Relaxed structures from a DFT study of these cases:
- the etch step (*Si)2(*SiH)SnH + H(g) → (*Si)(*SiH)SnH2 + *Si• (H• breaking the Sn-Si back bond, from the Sn side; Sn in place of the reacting Si atom) on Si(100)-(2×1), with one H on each dimer atom
- the etch step H(g) → H (on the site's neighbour Si), with the surface's Si-Si parted (the first reaction of H• near the Sn-Si back bond of (*Si)2(*SiH)SnH; Sn in place of the reacting Si atom) on Si(100)-(2×1), with one H on each dimer atom

They can include metastable forms, forms that only their symmetry keeps from distorting, and reference structures, such as a clean host or a free molecule. Many lattices were held, and may come from another functional. Learned potentials proposed many of the starting structures, and made any amorphous part.

A slab (25 H, 55 Si and 1 Sn atoms, net moment 1 μB), relaxed in r2SCAN+rVV10 with the first 32 atoms held:
81
Lattice="10.8715 0 0 0 10.8715 0 0 0 25" pbc="T T F"
H 0.806 0.806 6.005
H 6.239 0.804 6
H 1.912 1.912 6.005
H 7.35 1.914 6
H 3.524 3.524 6.005
H 8.957 3.522 6
H 4.63 4.63 6.005
H 10.068 4.632 6
H 0.804 6.239 6
H 6.242 6.242 6.005
H 7.348 7.348 6.005
H 1.914 7.35 6
H 3.522 8.957 6
H 8.959 8.959 6.005
H 4.632 10.068 6
H 10.066 10.066 6.005
Si 0 0 6.928
Si 5.436 0 6.928
Si 2.718 2.718 6.928
Si 8.154 2.718 6.928
Si 0 5.436 6.928
Si 5.436 5.436 6.928
Si 2.718 8.154 6.928
Si 8.154 8.154 6.928
Si 4.077 1.359 8.287
Si 9.513 1.359 8.287
Si 1.359 4.077 8.287
Si 6.795 4.077 8.287
Si 4.077 6.795 8.287
Si 9.513 6.795 8.287
Si 1.359 9.513 8.287
Si 6.795 9.513 8.287
Si 8.127 0.024 9.64
Si 5.454 2.694 9.64
Si 10.858 2.74 9.649
Si 8.183 5.409 9.645
Si 2.692 5.459 9.643
Si 0.021 8.127 9.637
Si 5.415 8.168 9.642
Si 2.733 10.867 9.64
Si 1.372 1.378 10.946
Si 4.063 4.067 10.914
Si 6.791 6.779 10.922
Si 9.507 9.506 10.905
Si 6.79 1.361 11.078
Si 9.529 4.079 11.087
Si 1.354 6.795 11.081
Si 4.075 9.523 11.051
Si 5.42 5.403 12.234
Si 8.15 8.147 12.227
Si 10.864 10.866 12.215
Si 2.732 2.743 12.288
Si 2.701 8.188 12.446
Si 8.156 2.722 12.468
Si 0.008 5.446 12.507
Si 5.43 10.858 12.467
Si 4.199 6.815 13.61
Si 9.562 1.258 13.693
Si 4.019 1.409 13.737
Si 6.727 4.145 13.724
Si 9.428 6.876 13.729
Si 6.867 9.432 13.712
Si 1.271 9.596 13.716
Si 1.416 4.003 13.779
Si 2.195 0.507 14.941
Si 0.455 2.178 14.915
Si 7.634 5.947 14.94
Si 5.934 7.651 14.931
Si 10.358 8.666 14.941
Si 8.648 10.36 14.933
Si 5.145 3.018 15.03
Sn 3.107 4.502 15.72
H 2.551 0.123 16.339
H 5.757 2.42 16.254
H 0.056 2.537 16.307
H 8.001 5.573 16.337
H 5.52 8.026 16.314
H 10.739 8.292 16.334
H 8.272 10.751 16.323
H 3.362 6.047 16.424
H 2.391 3.586 17.015

A slab (25 H, 55 Si and 1 Sn atoms, net moment 1 μB), relaxed in r2SCAN+rVV10 with the first 32 atoms held:
81
Lattice="10.8715 0 0 0 10.8715 0 0 0 25" pbc="T T F"
H 0.806 0.806 6.005
H 6.239 0.804 6
H 1.912 1.912 6.005
H 7.35 1.914 6
H 3.524 3.524 6.005
H 8.957 3.522 6
H 4.63 4.63 6.005
H 10.068 4.632 6
H 0.804 6.239 6
H 6.242 6.242 6.005
H 7.348 7.348 6.005
H 1.914 7.35 6
H 3.522 8.957 6
H 8.959 8.959 6.005
H 4.632 10.068 6
H 10.066 10.066 6.005
Si 0 0 6.928
Si 5.436 0 6.928
Si 2.718 2.718 6.928
Si 8.154 2.718 6.928
Si 0 5.436 6.928
Si 5.436 5.436 6.928
Si 2.718 8.154 6.928
Si 8.154 8.154 6.928
Si 4.077 1.359 8.287
Si 9.513 1.359 8.287
Si 1.359 4.077 8.287
Si 6.795 4.077 8.287
Si 4.077 6.795 8.287
Si 9.513 6.795 8.287
Si 1.359 9.513 8.287
Si 6.795 9.513 8.287
Si 8.127 0.03 9.636
Si 5.453 2.7 9.647
Si 10.85 2.743 9.641
Si 8.181 5.412 9.643
Si 2.693 5.46 9.642
Si 0.029 8.117 9.647
Si 5.41 8.173 9.637
Si 2.738 10.858 9.641
Si 1.353 1.371 10.93
Si 4.069 4.093 10.931
Si 6.788 6.788 10.912
Si 9.511 9.513 10.892
Si 6.791 1.364 11.081
Si 9.519 4.071 11.082
Si 1.368 6.775 11.102
Si 4.073 9.518 11.066
Si 2.764 2.683 12.226
Si 5.437 5.438 12.248
Si 8.128 8.183 12.2
Si 10.865 10.861 12.214
Si 8.159 2.719 12.477
Si 10.854 5.429 12.5
Si 2.721 8.168 12.47
Si 5.429 10.87 12.47
Si 9.578 1.258 13.698
Si 4.01 1.422 13.736
Si 6.734 4.15 13.728
Si 4.196 6.792 13.701
Si 9.406 6.901 13.664
Si 6.877 9.46 13.709
Si 1.276 9.586 13.707
Si 0.897 4.336 14.422
Si 2.208 0.495 14.926
Si 7.656 5.962 14.924
Si 5.973 7.683 14.927
Si 10.355 8.653 14.916
Si 8.662 10.362 14.926
Si 0.444 2.111 15.012
Si 5.056 3.099 14.99
Sn 3.251 4.971 15.24
H 0.063 5.026 15.475
H 2.576 0.097 16.318
H 5.534 2.627 16.323
H 8.059 5.605 16.316
H 5.582 8.051 16.32
H 10.727 8.253 16.304
H 8.29 10.749 16.318
H 0 2.196 16.438
H 3.133 5.521 16.869

A slab (25 H, 55 Si and 1 Sn atoms, net moment 1 μB), relaxed in r2SCAN+rVV10 with the first 32 atoms held:
81
Lattice="10.8715 0 0 0 10.8715 0 0 0 25" pbc="T T F"
H 0.806 0.806 6.006
H 6.239 0.804 6
H 1.912 1.912 6.006
H 7.35 1.914 6
H 3.524 3.524 6.006
H 8.957 3.522 6
H 4.63 4.63 6.006
H 10.068 4.632 6
H 0.804 6.239 6
H 6.242 6.242 6.006
H 7.348 7.348 6.006
H 1.914 7.35 6
H 3.522 8.957 6
H 8.959 8.959 6.006
H 4.632 10.068 6
H 10.066 10.066 6.006
Si 0 0 6.928
Si 5.436 0 6.928
Si 2.718 2.718 6.928
Si 8.154 2.718 6.928
Si 0 5.436 6.928
Si 5.436 5.436 6.928
Si 2.718 8.154 6.928
Si 8.154 8.154 6.928
Si 4.077 1.359 8.287
Si 9.513 1.359 8.287
Si 1.359 4.077 8.287
Si 6.795 4.077 8.287
Si 4.077 6.795 8.287
Si 9.513 6.795 8.287
Si 1.359 9.513 8.287
Si 6.795 9.513 8.287
Si 8.128 0.024 9.641
Si 5.454 2.694 9.641
Si 10.859 2.74 9.649
Si 8.184 5.409 9.646
Si 2.692 5.459 9.643
Si 0.022 8.126 9.638
Si 5.415 8.168 9.642
Si 2.733 10.867 9.641
Si 1.372 1.378 10.947
Si 4.064 4.067 10.915
Si 6.79 6.778 10.923
Si 9.508 9.505 10.906
Si 6.79 1.361 11.079
Si 9.53 4.079 11.088
Si 1.355 6.794 11.082
Si 4.076 9.523 11.052
Si 5.419 5.404 12.237
Si 8.149 8.147 12.227
Si 10.864 10.865 12.215
Si 2.732 2.744 12.29
Si 2.703 8.187 12.447
Si 8.156 2.722 12.468
Si 0.009 5.445 12.51
Si 5.431 10.857 12.467
Si 4.195 6.809 13.616
Si 9.561 1.257 13.693
Si 4.019 1.408 13.737
Si 6.728 4.145 13.725
Si 9.427 6.876 13.729
Si 6.867 9.431 13.713
Si 1.271 9.594 13.716
Si 1.416 4.003 13.785
Si 2.196 0.505 14.941
Si 0.455 2.175 14.916
Si 7.633 5.948 14.941
Si 5.932 7.649 14.931
Si 10.357 8.666 14.94
Si 8.647 10.359 14.934
Si 5.146 3.015 15.031
Sn 3.11 4.5 15.727
H 2.553 0.122 16.338
H 5.757 2.412 16.252
H 0.057 2.531 16.309
H 8.002 5.572 16.338
H 5.521 8.027 16.315
H 10.739 8.291 16.333
H 8.271 10.752 16.324
H 3.357 6.031 16.462
H 2.398 3.567 17.012

A slab (25 H, 55 Si and 1 Sn atoms, net moment 1 μB), relaxed in r2SCAN+rVV10 with the first 32 atoms held:
81
Lattice="10.8715 0 0 0 10.8715 0 0 0 25" pbc="T T F"
H 0.806 0.806 6.005
H 6.239 0.804 6
H 1.912 1.912 6.005
H 7.35 1.914 6
H 3.524 3.524 6.005
H 8.957 3.522 6
H 4.63 4.63 6.005
H 10.068 4.632 6
H 0.804 6.239 6
H 6.242 6.242 6.005
H 7.348 7.348 6.005
H 1.914 7.35 6
H 3.522 8.957 6
H 8.959 8.959 6.005
H 4.632 10.068 6
H 10.066 10.066 6.005
Si 0 0 6.928
Si 5.436 0 6.928
Si 2.718 2.718 6.928
Si 8.154 2.718 6.928
Si 0 5.436 6.928
Si 5.436 5.436 6.928
Si 2.718 8.154 6.928
Si 8.154 8.154 6.928
Si 4.077 1.359 8.287
Si 9.513 1.359 8.287
Si 1.359 4.077 8.287
Si 6.795 4.077 8.287
Si 4.077 6.795 8.287
Si 9.513 6.795 8.287
Si 1.359 9.513 8.287
Si 6.795 9.513 8.287
Si 8.128 0.026 9.638
Si 5.452 2.704 9.645
Si 10.865 2.733 9.636
Si 8.15 5.424 9.625
Si 2.699 5.459 9.645
Si 0.035 8.125 9.638
Si 5.412 8.17 9.65
Si 2.743 10.848 9.656
Si 1.39 1.384 10.946
Si 4.087 4.097 10.935
Si 6.779 6.784 10.939
Si 9.526 9.515 10.893
Si 9.485 4.07 11.01
Si 6.784 1.361 11.074
Si 1.366 6.789 11.087
Si 4.071 9.493 11.098
Si 8.158 8.169 12.204
Si 0.019 10.862 12.214
Si 2.746 2.767 12.287
Si 5.434 5.423 12.294
Si 8.18 2.712 12.439
Si 10.793 5.438 12.397
Si 5.421 0.009 12.477
Si 2.727 8.123 12.528
Si 1.238 3.952 13.641
Si 9.578 1.251 13.685
Si 6.786 4.13 13.72
Si 9.436 6.884 13.689
Si 6.901 9.474 13.683
Si 1.293 9.591 13.722
Si 4.016 1.451 13.763
Si 4.221 6.752 13.806
H 1.934 4.83 14.648
Si 2.198 0.517 14.947
Si 0.448 2.169 14.925
Si 7.677 5.954 14.931
Si 6.029 7.709 14.924
Si 10.369 8.661 14.921
Si 8.668 10.364 14.918
Si 5.229 2.999 15.054
Sn 3.868 5.103 15.826
H 5.875 2.345 16.232
H 2.55 0.136 16.347
H 0.065 2.59 16.304
H 8.075 5.592 16.323
H 5.682 8.114 16.317
H 10.737 8.271 16.314
H 8.284 10.753 16.306
H 4.721 5.808 17.183
